First-principles data

HSE06 run on BNO4 (P21/c) finished: computed smallest valence-to-conduction band separation at the same k-point = 3.78 eV
HSE06 run on BiTaCl8 (C2/c) finished: computed smallest valence-to-conduction band separation at the same k-point = 3.41 eV